FeSi-type cobalt monogermanide by DFT-PBEsol => average volume per atom 11.9 Å3/atom
tetragonal Cs3K2Cl5 (space group P4/mmm) by DFT-PBE => ρ 3.236 g/cm^3, average nearest-neighbor distance 3.489 angstrom, a-axis lattice constant 4.056 angstrom, length of lattice vector c 20.41 angstrom, avg. NN distance at the K site (8 neighbors) 3.429 angstrom